DFT results

BEEF-vdW on rev-vdW-DF2 geometries gives an ordered monolayer of the phosphonic acid C10H6F17O3P (R-PO(OH)2 → RPO3H* + ½ H2, R = 1H,1H,2H,2H-perfluorodecyl) on clean Ni(111) (remark: not checked against measurements; a small difference, which magnifies errors) a ΔE_rxn per additional molecule for a coverage change from 2.40 to 2.75 nm⁻² (exothermic if negative) of -0.2 eV and a ΔE_rxn per additional molecule for a coverage change from 2.75 to 3.21 nm⁻² (exothermic if negative) of -3.5 eV. LDA predicts that ZrO₂:Nd (Pca2₁, 6.25% cation-site substitution, 1.56% of O sites vacant for charge balance) ((111) film at +2% biaxial strain, one quasi-random Zr30Nd2O63 cell, uniform polarization reversal through the tetragonal structure) (remark: the same calculation in r2SCAN+rVV10 missed its lab check; probably an upper bound; the tetragonal structure is distorted; real films switch at far lower fields) has a forward intrinsic coercive field (maximum-slope estimate from the switching path) of 8.6 MV/cm and a theoretical intrinsic coercivity from the steepest slope of the polarization-reversal path, backward of 5.5 MV/cm. r²SCAN predicts that Pt at the Cu(111)/TiN(111) coincidence interface with Ti-terminated TiN (one solute atom per 0.66 nm², matched at 4:3 surface cells, rotated by 30°, TiN strained by -2.4% and -2.4%) (remark: not checked against measurements; an idealized interface, with no sites tried inside the TiN) has a minimum segregation energy over all sites, relative to a substitutional site in bulk Cu (negative if bound) of -0.48 eV. rev-vdW-DF2//r2SCAN+rVV10 gives the reaction O-H* + O-POCl2* → (O)2POCl* + HCl (later ligand exchange; following O-H* + POCl3 → O-POCl2* + HCl; the grafted P is bonded to one O of the surface) on OH-terminated amorphous SiO₂ (4.1 OH/nm²) (1.45 nm² cell) (remark: not checked against measurements; one patch of a glass that a learned potential made) an E_rxn to fully separated products of 0.31 eV, a reaction energy to separated products at the most favourable site found of 0.22 eV, a ΔE(ads. products), pre-desorption reaction energy of 0.08 eV and a desorption energy E_des (gaseous product) of 0.23 eV. PBEsol ΔSCF on r2SCAN+rVV10 geometries predicts that a C atom (bonded to 2 O and C) of intact adsorbed acetic acid on monoclinic HfO₂ with a fluorinated (001) face carrying bridging fluorine at an areal density of 7.6 nm⁻² (coverage 0.95 per nm²) (remark: its lab check passed, but had no case like this; one of several forms of this termination; the surface is metastable, as it has a lower form; less sure, as electrons probably drifted into a level that the hole pulls down) has a C 1s binding energy (referenced to the vacuum level of the adsorbate-free surface, calibrated to one measured line) of 295.07 eV. LAK on r2SCAN geometries predicts that an In atom (bonded to 5 O; to 6 O without the defect; 2.72 Å from the defect) at interstitial H (charge -1; as a hydroxyl; nearest metals Ga at 2.3 Å, In at 2.7 Å, In at 2.8 Å, In at 2.9 Å and In at 3.1 Å) in In-Ga-O in the amorphous phase (In:Ga at. ratio 3:1) (remark: such values missed their lab check, which had only other elements; a learned potential made the glass; metals trap two of the electrons, and in HSE06 such forms are almost never as stable as charge +1; includes a lasting rearrangement of the glass) has a ¹¹⁵In quadrupolar coupling constant C_Q of 222 MHz. r²SCAN gives polar orthorhombic (Pca21) Hf0.5Zr0.5O2 with N on 3.12% of the anion sites and compensating vacancies on 1.56% of the O sites ((111) film at +2% biaxial strain, one quasi-random Hf16Zr16O61N2 cell, uniform polarization reversal with the polar and spacer layers swapping roles) (remark: not checked against measurements) an energy barrier to polarisation reversal, ΔE_b of 39.7 meV per formula unit, an energy difference between the reversed and initial states at fixed dopant positions of 24.6 meV per formula unit and a spontaneous polarisation along c, taken as half the switched charge of 42.5 μC cm⁻². LAK with a full core hole on r2SCAN geometries gives an O atom (of a hydroxyl; neighbours Ga at 1.87 Å (which has 4 O), In at 2.24 Å (6 O), Zn at 2.49 Å (4 O); H at 0.973 Å; 0.97 Å from the defect) at interstitial H (charge +1; as a hydroxyl; nearest metals Ga at 2.3 Å, Ga at 2.6 Å, In at 2.7 Å, Zn at 3.0 Å and Ga at 3.2 Å) in amorphous indium gallium zinc oxide with an atomic ratio of In:Ga:Zn = 1:4:1 (1 eV broadening, energy scale calibrated to ZnO's measured peak) (remark: such values missed their lab check; a learned potential made the glass) a photon energy at which the O K-edge absorption cross section first reaches 0.25 Mb of 534.21 eV, an O K-edge XAS centroid (528–548 eV) of 539.43 eV, an energy of the 1st of 2 peaks in the oxygen K-edge X-ray absorption spectrum of 535.9 eV and an O K-edge absorption peak energy (2nd of 2 peaks) of 538.4 eV. ωB97M-V//ωB97X-D3(BJ) predicts that elimination of neutral CO from Mo(CO)(PH₃) upon dissociative electron attachment in the gas phase, leaving Mo(PH₃)⁻ as loosely associated pieces (remark: not checked against measurements; a ground state's spin is unsure; the neutral has a lower form) has a thermochemical onset at 0 K of 0.57 eV. PBEsol ΔSCF on HSE06 geometries gives an O atom (bonded to 1 Si at 1.61 Å and 1 As at 1.83 Å with an angle of 114°; bonded to the added As; 3.0 Å into the amorphous SiO2 from the interface at the Si face (0001) of 4H-SiC) at a Si dangling bond (backed by three O) with As in place of the Si (charge 0; 4.7 Å into the amorphous SiO2 from the interface at the Si face (0001) of 4H-SiC) in a stack of 4H-SiC/SiO₂ heterostructure formed on the polar faces (remark: atoms' shifts narrowly missed their lab check; one small model of the interface) an E_B(O 1s, with defect) − E_B(O 1s, same atom without defect) of -0.55 eV, an O 1s initial-state shift referenced to the same atom without the defect of -0.02 eV and a final-state relaxation contribution to the O 1s BE shift vs. the same atom with no defect of -0.53 eV. PBEsol ΔSCF on r2SCAN+rVV10 geometries predicts that a C atom (in C2H6N; bonded to 3 H and N; one of 2 alike) of the adsorbed product of the step Ti(NMe2)4 → Ti(NMe2)3* + NMe2* on bare Co(0001) (coverage 1.19 per nm²) (remark: not checked against measurements; the product may have lower forms) has a core-level C 1s binding-energy shift (relative to C bonded to 3 H and N in gaseous Ti(NMe2)4, a mean over 8 such atoms, after adding the adsorbate-free surface's work function) of -0.66 eV. optB88-vdW//rev-vdW-DF2 predicts that the reaction AlH(Cp)* → Al(Cp)* + H* on Al/Ru-terminated RuAl(110) (remark: this method puts whole depositions too far uphill; an adsorbate's ring lies on the surface, and has nearly left its metal) has a surface reaction energy ΔE, each adsorbate in its own cell of 0.10 eV. r²SCAN gives interstitial aluminum in sapphire (aluminum oxide) (net spin 1 μB at charge +2 and 0 μB at charge +1) (remark: one charge is never the lowest (negative U); this method missed its lab check) an E(+1/+2) - E_VBM of 5.57 eV and an E_CBM - E(+1/+2) of 1.58 eV. r2SCAN with HSE06 band edges gives a substitutional arsenic impurity at the magnesium site in ordered Mg₀.₁₂₅Zn₀.₈₇₅Se in F4̄3m, No. 216 (an ordered alloy) a zero-phonon line (ZPL) for hole capture at q = 0 of 1.86 eV, a relaxation energy for hole capture in charge state 0 of 0.82 eV, a mean energy of the phonons coupled to hole capture by a centre of charge 0 of 12 meV, a lower-bound estimate of the Huang–Rhys parameter S for hole trapping in charge state 0 of 70.1, a classical activation energy for non-radiative capture of a hole by the defect with charge 0 of 0.32 eV and an emission FWHM at 300 K for hole capture in charge state 0 of 0.49 eV. r2SCAN+rVV10 predicts that ZrO₂:Er (Pca2₁, 6.25% cation-site substitution, 1.56% of O sites vacant for charge balance) (clamped to the polar phase's (111) plane at 0% biaxial strain, in its own lowest orientation, one quasi-random Zr30Er2O63 cell) (remark: not checked against measurements) has a minimum pseudocubic lattice parameter of 5.076 Å, a b_pc (a_pc ≤ b_pc ≤ c_pc) of 5.116 Å and a longest pseudocubic lattice parameter of 5.274 Å. PBEsol on HSE06 geometries gives a defect pair of a substitutional nitrogen impurity at the oxygen site and a substitutional gallium impurity at the zirconium site in monoclinic zirconium dioxide in P2₁/c, No. 14 (charge +3, spin 1/2, on the O site with 3 Zr at a mean 2.09 Å, about C1 symmetry, nucleus: N with 2 O at 1.29 to 1.35 Å, 1 Ga at 1.94 Å and 1 Zr at 2.79 Å, part of the defect and with the most spin) an isotropic part of the nitrogen-14 hyperfine tensor of 27.0 MHz, a ¹⁴N dipolar HFCC A_dip (A∥ = A_iso + 2A_dip) of 27.5 MHz, a ¹⁴N quadrupole coupling constant e²qQ/h of 4.34 MHz and a Voronoi spin population of the atom of 0.471 electrons. ωB97X-D3(BJ) predicts that gaseous Ir(MeCp)Cl2 has a permanent dipole moment of 8.12 D. LAK on r2SCAN geometries gives an O atom (bonded to 1 Ga and 3 Zn; 3.84 Å from the defect) at an O vacancy holding two H (charge +2; as one H on metal and a hydroxyl; the missing O was bonded to 4 Zn; nearest metals Zn at 1.9 Å, Zn at 2.0 Å, Zn at 2.4 Å, Zn at 2.7 Å and Zn at 3.5 Å) in Ga-Zn-O in the amorphous phase (Ga:Zn at. ratio 1:5) (remark: such values missed their lab check; a learned potential made the glass) a C_Q(¹⁷O) of 2.30 MHz. PBEsol ΔSCF on r2SCAN geometries predicts that a defect pair of a substitutional phosphorus impurity at the silicon site and antisite carbon on the silicon sublattice in 4H-silicon carbide (4H polytype, charge -1, on the Si site with 4 C at 1.88 to 1.89 Å, atom: C with 1 P at 1.70 Å and 2 Si at 1.81 to 1.82 Å, 1.7 Å from the defect) (remark: such values missed their lab check) has a carbon 1s core-electron binding energy minus its value at the same site in the defect-free lattice of -1.28 eV and a C 1s core-level shift with respect to the site-averaged pristine bulk value of -1.31 eV. r²SCAN predicts that Cdᵢ diffusion in W₂N (ditungsten nitride) in I4₁/amd, No. 141 has a Bader charge of Cd in the lowest-energy configuration of -0.31 e, a magnetic moment of Cd in the lowest-energy state of 0 μB, a defect-induced volume change upon relaxation, lowest-energy state of 25.6 Å³, a nearest cadmium-tungsten separation in the lowest-energy state of 2.42 Å and a nearest cadmium-nitrogen separation in the lowest-energy state of 2.71 Å. rev-vdW-DF2 predicts that cyclo[C(CH2)CHCHCHCH] adsorbed on Hf/N-terminated HfN(100) (remark: this method missed its lab check on binding energies) has a G_ads (harmonic), 10 Pa, 200 °C of -1.97 eV, a G_ads (harmonic), 10 Pa, 300 °C of -1.69 eV and a G_ads (harmonic), 10 Pa, 400 °C of -1.43 eV. transition-state theory on r2SCAN+rVV10 predicts that the reaction Zn-O + H2O → Zn-OH + H-O of one molecule with one Zn-O bond in glassy ZnSnO₃ (at one 1.98 Å bond picked for a low product, with the attacked Zn bonded to 5 O, and the leaving O to 2 Zn and 2 Sn at angles of 94°, 102° and 108° to the bond) (remark: not checked against measurements; a learned potential made the glass; other bonds change too; may be several orders of magnitude too high; the search is unsure in glasses with a metal; the attacked bond doesn't fully break; no tunnelling or back reaction) has a common logarithm of the rate per bond in s⁻¹ at sorption equilibrium with 1 bar of gas at 25 °C of -12.3. rev-vdW-DF2//r2SCAN+rVV10 gives the reaction AlCl3(g) → AlCl2* + Cl* (dissociative adsorption; AlCl2 goes to the N atom and Cl to the Al atom) at two top atoms that face each other across a trough (bare Al and bare N) on adsorbate-free AlN(101̄0) (1.23 nm² cell) (remark: r2SCAN+rVV10 missed its lab check on barriers) an E_a (from the adsorbed state) of 0.19 eV, a relative energy of the TS (separated reactants = 0) of -3.90 eV and an activation barrier for the reverse reaction of 0.02 eV. r2SCAN+rVV10//rev-vdW-DF2 gives Al(CH₃)₃* + CuI* -> Al(CH₃)₃I* + Cu* on Al/Cu-terminated η2 CuAl (001) (lattice parameters b < c < a) (remark: the same calculation in rev-vdW-DF2 missed its lab check; further bonds break past the saddle) a reaction barrier referenced to the separately adsorbed reactants of 1.16 eV.